rhombohedral Ba3O9W2 (R-3m, #166) by r²SCAN -> elastic stiffness C11 222 GPa, elastic stiffness C12 72.8 GPa, elastic stiffness C13 60.0 GPa, elastic stiffness C33 167 GPa, elastic stiffness C44 50.7 GPa, elastic stiffness C14 -13.4 GPa